compound; system; method; no. of unpaired e⁻ (charge +1); no. of unpaired e⁻ (charge 0); no. of unpaired e⁻ (charge -1)
alpha-GeSe; F incorporated on the Se sublattice (F_Se); r²SCAN+rVV10 with HSE06 band edges; 0.00; 1; 0.00